With GGA-PBEsol, we obtain for PbWF6 (space group P312) (remark: doubtful: differences from other cells or methods may come from unequal k-meshes, smearings or other settings; without LO-TO splitting) a highest Γ-point phonon frequency of 547 cm^-1.
Calculations on CaZn₃ (space group Pm-3m) with GGA-PBEsol yield an average volume per atom of 19.0 Å^3/atom.
With HISS+SOC, we obtain for KInS (space group P2₁/m) a theoretical minimum direct band gap of 1.984 eV.
With DD-PBE0+SOC, we obtain for AlPbO₃ (space group P-31m) (on the lattice of AlGeO3) a theoretical band-gap energy of 2.84 eV.